Compound & Symmetry & System & Functional & Surface energy per unit area [J m⁻²] \\
\hline
PuPd8 & I4/mmm & (301) surface & r2SCAN meta-GGA & 1.43 \\